hexagonal boron nitride, Be–N complex (Be_B–N_B), at the measured lattice, charge -1, atom: N with 3 N at 1.42 to 1.50 Å, part of the defect by PBEsol ΔSCF on r2SCAN geometries (remark: such values missed their lab check) => N 1s binding energy shift with respect to the pristine bulk 2.33 eV
clean Ge(100)-p(2×2) surface with asymmetric dimers, N atom (bonded to 2 C and Ti, and to Ge of the surface; one of 2 alike) of intact adsorbed Ti(NMe2)4, coverage 0.78 per nm² by HSE06 ΔSCF on r2SCAN+rVV10 geometries (remark: not checked against measurements) => N 1s core-level shift with respect to N bound to 2 C and Ti in gaseous Ti(NMe2)4 0.79 eV